Relaxed structures from a DFT study of these cases:
- a Ga vacancy with added H near the interface of amorphous SiO2 on β-Ga2O3(-201)
- a Ga vacancy near the interface of amorphous SiO2 on β-Ga2O3(-201)

They can include metastable forms and reference structures, such as a clean host or a free molecule. Learned potentials proposed many of the starting structures, and made any amorphous part.

A periodic cell (Ga59O156Si33, charge -1, net moment 2 μB), relaxed in r2SCAN:
248
Lattice="10.5862 0 0 0.3246 10.5813 0 0 0 27.0751" pbc="T T T"
Ga 4.122 6.846 0.325
Ga 8.011 0.589 0.371
Ga 10.28 2.897 0.651
Ga 1.782 4.768 0.694
O 9.796 1.114 0.831
O 3.536 5.168 0.844
O 5.849 7.179 0.914
O 8.068 9.393 0.898
O 1.449 3.029 1.104
O 8.996 6.56 1.079
O 2.078 0.335 1.212
Ga 6.398 8.844 1.348
O 10.789 8.888 1.267
O 6.954 1.645 1.393
O 3.05 8.008 1.384
O 4.134 2.378 1.461
O 6.318 4.482 1.454
O 5.148 10.114 1.505
O 9.084 3.878 1.567
O 0.856 5.986 1.689
Ga 4.582 4.087 2.21
Ga 0.174 0.077 2.274
Ga 5.332 1.211 2.332
Ga 7.46 3.235 2.299
Ga 6.61 6.105 2.337
Ga 9.061 8.448 2.267
Ga 2.495 2.092 2.396
Ga 1.503 7.549 2.448
Ga 3.549 9.608 2.421
Ga 9.713 5.467 2.559
O 7.233 7.993 2.985
O 0.808 1.528 3.294
O 1.736 9.319 3.324
O 9.548 10.048 3.251
O 3.508 0.739 3.447
O 5.799 2.867 3.438
O 3.002 3.68 3.379
O 5.108 5.674 3.392
O 10.079 7.29 3.42
O 7.976 5.317 3.459
O 6.391 0.082 3.612
O 8.558 2.266 3.624
O 0.163 4.372 3.719
O 4.579 8.529 3.661
O 2.367 6.532 3.785
Ga 8.055 0.598 4.157
Ga 10.248 2.677 4.194
Ga 1.875 4.817 4.226
Ga 4.088 6.872 4.284
Ga 6.229 9.036 4.276
Ga 5.598 3.084 5.248
Ga 1.567 9.435 5.223
Ga 3.423 0.923 5.299
Ga 7.784 5.227 5.309
Ga 9.952 7.336 5.291
O 5.112 1.4 5.834
O 7.292 3.543 5.828
O 1.058 7.776 5.824
O 3.248 9.82 5.84
O 9.477 5.663 5.878
O 0.056 0.056 5.957
O 7.896 0.707 6.024
O 2.251 2.151 6.005
O 10.088 2.817 6.049
O 4.444 4.273 6.034
O 6.599 6.424 6.039
O 8.724 8.508 5.983
O 1.697 4.934 6.077
O 3.906 7.047 6.124
O 6.034 9.154 6.089
Ga 9.403 10.054 7.011
Ga 6.106 0.356 7.089
Ga 0.699 1.576 7.05
Ga 8.306 2.473 7.067
Ga 2.898 3.663 7.064
Ga 10.502 4.564 7.106
Ga 5.081 5.786 7.115
Ga 2.091 6.675 7.06
Ga 7.215 7.916 7.138
Ga 4.267 8.787 7.163
O 9.501 1.215 8.06
O 6.783 1.866 8.125
O 1.113 3.318 8.084
O 8.929 3.985 8.112
O 3.309 5.425 8.068
O 0.545 6.107 8.098
O 2.695 8.18 8.105
O 7.626 9.673 8.065
O 4.869 10.366 8.086
O 1.725 0.484 8.237
O 5.518 7.588 8.197
O 10.428 8.959 8.178
O 3.927 2.598 8.284
O 6.103 4.703 8.297
O 8.223 6.84 8.387
Ga 9.942 7.301 8.839
Ga 1.523 9.403 8.798
Ga 3.385 0.95 8.934
Ga 5.596 3.036 8.928
Ga 7.769 5.143 8.984
Ga 9.357 1.318 9.922
Ga 3.214 5.538 9.892
Ga 7.402 9.891 9.897
Ga 0.951 3.457 9.965
Ga 5.414 7.748 10.118
O 9.145 10.214 10.389
O 0.445 1.776 10.475
O 2.643 3.891 10.492
O 4.886 6.024 10.497
O 9.99 7.453 10.638
O 1.367 9.432 10.62
O 5.888 0.422 10.708
O 3.118 1.152 10.725
O 10.277 4.586 10.696
O 4.146 8.927 10.676
O 5.465 3.15 10.763
O 7.511 4.942 10.78
O 7 8.374 10.88
O 2.15 6.591 10.982
O 8.303 2.254 11.175
Ga 10.287 9.129 11.517
Ga 5.826 4.824 11.708
Ga 0.208 6.161 11.72
Ga 8.796 4.058 11.848
Ga 2.632 8.439 11.757
Ga 1.46 0.773 11.858
Ga 3.555 2.773 11.892
Ga 4.583 10.461 11.937
Ga 6.368 1.82 11.963
O 10.377 0.199 12.545
O 4.123 4.421 12.66
Ga 2.892 5.735 12.715
Ga 7.283 9.223 12.738
O 2.866 10.074 12.676
O 4.696 1.556 12.765
O 1.918 2.349 12.833
O 9.152 5.724 12.797
O 0.748 7.85 12.802
Ga 9.02 1.317 12.92
O 1.219 5.104 12.925
O 9.081 9.017 12.976
O 7.372 0.575 13.065
O 6.84 3.544 13.105
O 5.933 6.103 13.081
O 3.471 7.383 13.089
O 5.537 9.319 13.181
O 9.656 3.006 13.28
Ga 0.803 3.492 13.733
O 7.362 7.539 13.833
Ga 5.149 7.625 13.818
Si 8.473 6.372 14.134
Si 0.513 7.854 14.434
Si 6.867 3.832 14.748
O 9.667 7.195 14.885
O 7.829 5.138 14.991
O 0.814 9.353 14.954
O 1.576 6.824 15.068
O 7.515 2.481 15.421
O 0.888 4.114 15.43
O 5.441 4.062 15.512
O 4.898 7.228 15.53
O 9.257 0.462 15.579
Si 1.508 5.492 15.989
Si 0.479 10.48 16.05
O 1.171 1.175 16.207
O 3.095 5.288 16.229
Si 8.062 1.284 16.346
O 3.322 2.787 16.449
Si 4.19 4.154 16.542
O 6.864 0.359 16.932
Si 4.865 8.019 16.878
O 3.904 9.35 16.899
Si 2.125 2.038 17.232
O 6.396 8.483 17.234
O 0.621 5.913 17.273
O 0.512 9.678 17.449
O 8.861 1.845 17.629
Si 6.748 9.826 18.044
O 4.697 4.5 18.072
O 4.268 7.126 18.109
O 2.954 1.062 18.203
O 1.295 2.988 18.272
O 8.031 4.227 18.258
Si 3.795 10.142 18.317
Si 10.703 6.3 18.735
Si 8.427 2.779 18.847
Si 4.894 5.886 18.914
O 9.095 6.503 18.877
Si 1.002 9.243 18.924
O 5.352 10.191 18.852
O 6.47 6.228 19.039
O 7.989 9.567 19.067
Si 7.879 5.512 19.235
O 0.774 7.679 19.21
O 2.585 9.465 19.187
O 7.104 2.184 19.587
Si 0.629 3.484 19.67
O 0.564 5.097 19.713
O 9.722 2.862 19.81
O 10.563 10.092 19.873
Si 9.017 9.795 20.297
O 4.255 5.847 20.405
O 7.917 4.945 20.753
O 1.411 3.087 21.014
Si 6.965 1.538 21.073
O 8.133 0.443 21.169
O 5.509 0.864 21.292
O 9.11 8.532 21.317
O 3.333 10.258 21.731
Si 4.378 5.563 21.999
O 3.526 2.28 22.142
O 7.311 2.697 22.139
Si 7.287 4.314 22.102
Si 4.144 0.808 22.155
O 5.724 4.699 22.246
Si 2.321 3.324 22.319
O 3.021 4.775 22.427
O 0.904 8.747 22.547
Si 9.841 8.612 22.765
Si 2.175 9.751 22.813
O 4.511 6.872 22.953
O 1.177 0.552 23.281
O 8.248 4.854 23.276
O 9.287 9.951 23.512
O 9.345 7.291 23.57
O 4.548 0.527 23.697
O 1.438 3.064 23.683
O 3.075 9.185 24.029
Si 8.275 6.203 24.162
O 6.748 6.666 24.255
Si 0.909 1.694 24.368
Si 5.233 7.192 24.398
Si 4.41 9.902 24.647
O 9.917 1.576 24.721
O 5.538 8.776 24.661
Si 8.996 0.215 24.885
O 4.302 6.683 25.601
O 7.675 0.696 25.65
O 8.704 5.824 25.656
O 1.663 1.414 25.792
O 9.937 9.694 25.924
O 4.089 10.484 26.124
O 0.253 7.225 26.309
O 1.82 9.367 26.322
Si 2.263 0.169 26.659
O 10.726 4.639 26.711
Si 0.391 8.774 26.695
Si 9.806 6.045 26.789

A periodic cell (Ga59O156Si33, net moment 1 μB), relaxed in r2SCAN:
248
Lattice="10.5862 0 0 0.3246 10.5813 0 0 0 27.0751" pbc="T T T"
Ga 4.141 6.862 0.297
Ga 8.043 0.603 0.378
Ga 10.313 2.897 0.636
Ga 1.806 4.777 0.668
O 9.83 1.116 0.835
O 3.563 5.18 0.817
O 5.872 7.187 0.889
O 8.099 9.402 0.891
O 1.483 3.036 1.09
O 9.003 6.542 1.06
O 2.109 0.318 1.217
Ga 6.424 8.851 1.311
O 10.806 8.877 1.265
O 6.994 1.656 1.411
O 6.347 4.494 1.443
O 3.084 8.01 1.385
O 4.167 2.393 1.458
O 5.184 10.123 1.513
O 9.125 3.876 1.568
O 0.888 5.986 1.677
Ga 4.609 4.106 2.194
Ga 0.212 0.083 2.27
Ga 5.363 1.226 2.328
Ga 7.494 3.258 2.298
Ga 6.641 6.119 2.318
Ga 9.088 8.46 2.264
Ga 2.526 2.11 2.387
Ga 1.532 7.551 2.432
Ga 3.577 9.614 2.413
Ga 9.752 5.469 2.538
O 7.256 8.003 2.966
O 9.578 10.063 3.243
O 0.842 1.542 3.292
O 1.765 9.324 3.323
O 3.538 0.755 3.438
O 5.832 2.892 3.439
O 3.039 3.692 3.383
O 8.007 5.32 3.447
O 5.138 5.69 3.384
O 10.11 7.291 3.404
O 6.412 0.109 3.621
O 8.589 2.301 3.638
O 0.197 4.394 3.731
O 4.591 8.544 3.669
O 2.387 6.544 3.787
Ga 8.085 0.624 4.125
Ga 10.286 2.695 4.191
Ga 1.912 4.827 4.236
Ga 6.251 9.049 4.241
Ga 4.11 6.879 4.278
Ga 5.633 3.119 5.239
Ga 1.624 9.435 5.216
Ga 3.453 0.958 5.278
Ga 7.827 5.234 5.291
Ga 10.017 7.325 5.27
O 5.137 1.437 5.836
O 1.104 7.79 5.842
O 3.293 9.859 5.849
O 0.122 0.078 5.939
O 7.322 3.565 5.858
O 9.513 5.669 5.883
O 8.786 8.509 5.944
O 7.949 0.736 5.999
O 2.299 2.182 6.014
O 6.634 6.423 6.029
O 10.137 2.843 6.059
O 4.493 4.291 6.076
O 1.756 4.951 6.097
O 3.929 7.056 6.126
O 6.069 9.167 6.062
Ga 9.476 10.06 6.943
Ga 6.157 0.375 7.018
Ga 0.758 1.59 7.039
Ga 8.362 2.49 7.06
Ga 2.942 3.695 7.09
Ga 10.548 4.582 7.112
Ga 5.108 5.817 7.132
Ga 2.147 6.693 7.099
Ga 7.272 7.913 7.073
Ga 4.308 8.814 7.14
O 7.703 9.691 7.949
O 9.558 1.234 8.043
O 6.835 1.85 8.139
O 1.175 3.335 8.1
O 0.582 6.125 8.084
O 2.744 8.232 8.108
O 4.965 10.373 8.123
O 8.975 3.999 8.153
O 3.366 5.455 8.158
O 5.542 7.591 8.155
O 10.467 9.009 8.185
O 1.772 0.511 8.253
O 3.965 2.608 8.309
O 6.143 4.743 8.336
O 8.274 6.871 8.366
Ga 10 7.334 8.817
Ga 1.563 9.429 8.834
Ga 3.434 0.949 8.935
Ga 5.647 3.056 8.878
Ga 7.814 5.19 8.98
Ga 7.476 9.889 9.72
Ga 9.415 1.363 9.883
Ga 1.076 3.443 9.966
Ga 3.285 5.591 10.023
Ga 5.426 7.788 10.042
O 9.15 10.278 10.418
O 0.493 1.799 10.511
O 2.75 3.907 10.558
O 4.988 6.073 10.604
O 10.118 7.483 10.603
O 3.195 1.145 10.75
O 5.562 3.149 10.734
O 10.477 4.635 10.725
O 7.027 8.387 10.665
O 4.208 8.961 10.72
O 1.413 9.536 10.659
O 7.575 5.032 10.824
O 2.162 6.781 10.822
O 6.111 0.313 10.897
O 8.393 2.364 11.124
Ga 10.288 9.142 11.526
Ga 5.885 4.793 11.677
Ga 0.507 6.224 11.657
Ga 1.484 0.705 11.849
Ga 8.957 4.212 11.793
Ga 2.71 8.385 11.77
Ga 6.442 1.917 11.961
Ga 3.575 2.824 11.955
Ga 4.573 10.502 11.985
Ga 7.279 9.667 12.323
O 10.388 0.175 12.574
O 8.747 8.613 12.638
O 9.353 5.895 12.705
O 2.914 10.027 12.73
Ga 9.14 1.44 12.786
O 4.761 1.608 12.763
O 4.318 4.462 12.755
O 0.819 7.947 12.807
O 1.949 2.339 12.86
O 1.506 5.164 12.969
O 3.77 7.283 13.027
O 7.5 0.746 13.076
O 6.845 3.616 13.133
O 9.697 3.135 13.225
O 5.705 9.446 13.195
Si 8.558 7.138 13.399
Ga 3.171 5.663 13.537
O 6.964 6.862 13.46
Ga 0.847 3.567 13.677
Ga 5.379 7.778 13.816
Si 0.464 7.989 14.415
O 9.508 7.516 14.701
Si 6.745 3.588 14.774
O 0.888 9.442 14.946
O 1.404 6.885 15.114
O 7.766 4.867 15.241
O 7.408 2.26 15.392
O 5.293 3.826 15.438
O 0.669 4.162 15.395
O 4.846 7.285 15.452
O 3.055 5.207 15.599
O 9.165 0.288 15.658
Si 1.379 5.487 15.918
O 7.232 5.692 16.149
Si 0.404 10.408 16.132
O 1.034 1.117 16.4
Si 7.985 1.131 16.39
O 3.034 2.842 16.442
Si 4.029 4.098 16.392
Si 4.81 8.034 16.837
O 3.879 9.383 16.879
O 6.757 0.286 17.005
O 6.341 8.423 17.242
Si 2.016 1.992 17.362
O 0.869 5.825 17.395
O 0.419 9.463 17.437
O 8.793 1.756 17.636
O 4.411 4.573 17.895
O 4.156 7.125 18.023
Si 6.68 9.736 18.108
O 3.015 1.076 18.224
O 7.988 4.13 18.213
Si 3.753 10.118 18.331
O 1.213 2.911 18.423
O 9.066 6.422 18.709
Si 8.345 2.697 18.848
Si 4.788 5.88 18.82
Si 10.684 6.23 18.763
O 6.383 6.114 18.88
Si 0.928 9.159 18.939
O 5.284 10.072 18.922
Si 7.825 5.463 19.119
O 2.504 9.457 19.147
O 7.927 9.476 19.109
O 0.719 7.606 19.296
O 7.001 2.128 19.562
Si 0.498 3.423 19.788
O 0.413 5.033 19.785
O 10.502 10.058 19.847
O 9.601 2.777 19.86
O 4.204 5.832 20.328
Si 8.967 9.764 20.319
O 7.866 4.977 20.665
Si 6.918 1.524 21.074
O 1.251 3.064 21.148
O 8.095 0.437 21.156
O 5.48 0.832 21.324
O 9.076 8.518 21.347
O 3.297 10.251 21.713
Si 4.346 5.563 21.938
O 3.488 2.292 22.046
Si 7.263 4.339 22.028
Si 4.091 0.816 22.146
O 7.293 2.721 22.085
O 5.695 4.704 22.165
Si 2.294 3.323 22.347
O 2.989 4.779 22.374
O 0.876 8.754 22.543
Si 9.819 8.622 22.789
Si 2.147 9.754 22.811
O 4.495 6.867 22.895
O 8.231 4.891 23.191
O 1.166 0.566 23.276
O 9.284 9.979 23.514
O 9.323 7.311 23.603
O 4.439 0.589 23.71
O 1.511 3.061 23.764
O 3.046 9.181 24.021
Si 8.254 6.197 24.145
O 6.723 6.644 24.25
Si 5.219 7.209 24.338
Si 0.938 1.684 24.399
O 5.544 8.802 24.52
Si 4.39 9.9 24.619
O 9.944 1.593 24.751
Si 9.014 0.235 24.895
O 8.697 5.771 25.625
O 4.289 6.754 25.566
O 7.694 0.713 25.663
O 1.697 1.363 25.806
O 9.964 9.706 25.918
O 4.114 10.408 26.133
O 0.227 7.217 26.286
O 1.839 9.321 26.337
Si 2.291 0.117 26.667
O 0.154 4.633 26.697
Si 0.393 8.759 26.689
Si 9.794 6.025 26.76

A periodic cell (Ga59O156Si33, charge -3), relaxed in r2SCAN:
248
Lattice="10.5862 0 0 0.3246 10.5813 0 0 0 27.0751" pbc="T T T"
Ga 4.099 6.837 0.34
Ga 7.991 0.576 0.382
Ga 10.269 2.868 0.663
Ga 1.769 4.744 0.69
O 9.789 1.083 0.804
O 3.522 5.143 0.801
O 5.837 7.176 0.884
O 8.043 9.376 0.875
O 1.444 2.998 1.077
O 8.979 6.554 1.052
O 2.065 0.319 1.199
O 10.775 8.877 1.242
O 6.925 1.644 1.368
O 4.117 2.351 1.449
O 6.295 4.458 1.413
O 3.019 8.004 1.362
Ga 6.375 8.837 1.374
O 9.052 3.873 1.505
O 5.118 10.105 1.484
O 0.815 5.995 1.613
Ga 4.568 4.063 2.198
Ga 0.163 0.05 2.284
Ga 5.317 1.193 2.342
Ga 7.442 3.233 2.294
Ga 6.589 6.082 2.303
Ga 9.039 8.431 2.253
Ga 2.483 2.07 2.4
Ga 1.467 7.534 2.442
Ga 3.539 9.588 2.442
Ga 9.687 5.452 2.543
O 7.226 7.963 2.959
O 9.526 10.031 3.223
O 0.792 1.516 3.27
O 2.98 3.665 3.346
O 5.066 5.66 3.319
O 1.721 9.305 3.318
O 5.784 2.855 3.427
O 7.951 5.263 3.404
O 10.064 7.269 3.39
O 3.497 0.72 3.451
O 6.395 0.037 3.561
O 8.562 2.232 3.564
O 0.165 4.327 3.632
O 4.595 8.488 3.619
O 2.352 6.485 3.71
Ga 8.039 0.583 4.159
Ga 10.231 2.659 4.194
Ga 1.853 4.791 4.217
Ga 4.065 6.841 4.264
Ga 6.236 8.999 4.29
Ga 3.419 0.896 5.327
Ga 5.581 3.086 5.256
Ga 7.76 5.226 5.281
Ga 9.91 7.335 5.286
Ga 1.553 9.427 5.253
O 5.11 1.393 5.819
O 7.299 3.523 5.769
O 9.482 5.622 5.78
O 1.031 7.752 5.773
O 3.245 9.789 5.836
O 0.033 0.057 5.94
O 6.559 6.451 5.872
O 8.687 8.524 5.926
O 7.89 0.727 6.002
O 2.238 2.132 6.004
O 10.076 2.808 6.028
O 4.414 4.283 5.993
O 1.652 4.901 6.041
O 3.796 7.02 6.06
O 6.021 9.21 6.064
Ga 2.063 6.671 7.036
Ga 9.359 10.047 7.018
Ga 6.088 0.346 7.113
Ga 0.673 1.57 7.065
Ga 8.278 2.476 7.066
Ga 2.877 3.671 7.056
Ga 10.472 4.559 7.092
Ga 5.06 5.835 7.096
Ga 7.146 7.913 7.143
Ga 4.258 8.748 7.228
O 9.478 1.222 8.049
O 3.249 5.406 8.02
O 5.475 7.502 7.997
O 7.629 9.686 8.035
O 6.755 1.875 8.114
O 1.084 3.313 8.08
O 8.914 3.98 8.093
O 0.52 6.1 8.054
O 2.643 8.178 8.102
O 10.422 8.951 8.147
O 4.838 10.371 8.089
O 1.698 0.469 8.239
O 6.127 4.666 8.175
O 8.284 6.755 8.185
O 3.915 2.606 8.269
Ga 9.916 7.297 8.819
Ga 3.355 0.964 8.924
Ga 5.582 3.069 8.927
Ga 1.489 9.393 8.855
Ga 7.733 5.167 8.955
Ga 3.171 5.535 9.85
Ga 9.32 1.311 9.921
Ga 7.404 9.712 9.943
Ga 0.912 3.466 9.978
O 4.888 5.821 10.312
O 7.169 8.018 10.366
O 9.147 10.208 10.357
O 0.41 1.783 10.466
O 2.612 3.881 10.481
O 10.116 7.475 10.587
O 3.141 1.12 10.721
O 7.484 4.843 10.724
O 1.391 9.471 10.68
O 5.975 0.284 10.828
O 5.46 3.072 10.768
O 10.267 4.605 10.759
Ga 5.555 7.476 10.841
O 4.265 8.79 10.857
O 2.201 6.592 11.015
O 8.288 2.223 11.247
Ga 10.215 9.161 11.576
Ga 5.784 4.795 11.73
Ga 1.483 0.737 11.839
Ga 10.769 6.209 11.761
Ga 3.577 2.744 11.873
Ga 8.754 4.14 11.902
Ga 2.658 8.437 11.857
Ga 6.404 1.758 11.966
Ga 4.669 10.395 11.991
O 6.014 6.502 12.471
O 10.418 0.228 12.578
O 4.116 4.386 12.683
Ga 2.928 5.75 12.696
O 2.923 10.094 12.724
O 4.732 1.54 12.777
O 1.925 2.35 12.807
O 9.067 5.85 12.814
O 0.823 7.863 12.831
O 8.985 8.732 12.815
Ga 9.089 1.371 12.903
O 1.224 5.167 12.966
O 6.832 3.658 13.134
O 3.538 7.365 13.18
O 5.67 9.322 13.241
O 7.437 0.727 13.33
O 9.659 3.083 13.304
Ga 7.481 9.409 13.387
Ga 0.833 3.521 13.688
Ga 5.337 7.555 13.833
Si 8.431 6.566 14.174
O 7.291 7.719 14.394
Si 0.551 7.86 14.448
Si 6.888 3.922 14.769
O 9.74 7.19 14.938
O 7.795 5.249 14.985
O 0.835 9.374 14.964
O 1.619 6.864 15.149
O 0.962 4.096 15.416
O 7.532 2.593 15.501
O 5.438 4.129 15.521
O 4.843 7.147 15.533
O 9.268 0.497 15.599
Si 1.504 5.495 15.997
Si 0.497 10.512 16.03
O 1.185 1.211 16.184
Si 8.067 1.333 16.333
O 3.066 5.293 16.378
O 3.374 2.795 16.48
Si 4.207 4.186 16.569
Si 4.85 7.989 16.842
O 6.87 0.373 16.889
O 3.892 9.33 16.88
Si 2.138 2.06 17.211
O 6.375 8.489 17.203
O 0.547 5.854 17.265
O 0.534 9.736 17.45
O 8.846 1.842 17.658
Si 6.743 9.834 17.993
O 4.758 4.511 18.098
O 4.284 7.147 18.135
O 2.929 1.049 18.184
O 1.306 2.996 18.271
O 8.033 4.255 18.271
Si 3.793 10.136 18.285
Si 10.701 6.296 18.724
O 5.355 10.217 18.812
Si 8.422 2.802 18.852
Si 4.911 5.905 18.927
O 9.102 6.518 18.934
Si 1.016 9.25 18.902
O 7.984 9.575 19.028
O 6.482 6.266 19.091
O 0.793 7.68 19.157
O 2.599 9.46 19.185
Si 7.881 5.528 19.262
O 7.092 2.224 19.599
Si 0.637 3.498 19.659
O 0.584 5.112 19.724
O 9.724 2.889 19.811
O 10.566 10.072 19.87
Si 9.01 9.791 20.262
O 4.256 5.846 20.416
O 7.912 4.933 20.772
O 1.414 3.086 21.006
O 8.127 0.445 21.132
Si 6.959 1.539 21.065
O 5.502 0.862 21.282
O 9.086 8.537 21.298
O 3.322 10.257 21.715
Si 4.377 5.553 22.004
Si 4.135 0.801 22.144
O 3.522 2.276 22.138
Si 7.282 4.298 22.116
O 7.307 2.68 22.154
Si 2.314 3.317 22.315
O 5.716 4.676 22.257
O 3.017 4.767 22.43
O 0.883 8.75 22.532
Si 9.816 8.618 22.748
Si 2.162 9.748 22.798
O 4.515 6.86 22.954
O 1.173 0.552 23.263
O 8.24 4.84 23.289
O 9.323 7.29 23.542
O 9.263 9.957 23.49
O 4.538 0.516 23.683
O 1.427 3.056 23.673
O 3.068 9.172 24.003
Si 8.274 6.197 24.171
O 6.744 6.651 24.264
Si 0.903 1.683 24.365
Si 5.229 7.184 24.405
O 5.536 8.773 24.629
Si 4.399 9.889 24.634
O 9.913 1.559 24.709
Si 8.984 0.202 24.883
O 7.669 0.686 25.646
O 8.725 5.821 25.649
O 4.287 6.694 25.599
O 1.673 1.403 25.772
O 9.926 9.659 25.886
O 4.079 10.468 26.105
O 0.258 7.215 26.277
O 1.804 9.37 26.289
Si 2.257 0.158 26.659
O 0.146 4.615 26.676
Si 0.385 8.76 26.68
Si 9.83 6.028 26.795
